At the HLE16 level, Ti2SnHfS8 (No. 156) (remark: doubtful) shows an effective mass of electrons of 1.39 m0.
At the mTASK level, RhBiSe (P213) shows a median of the optical transition energies of 2.424 eV.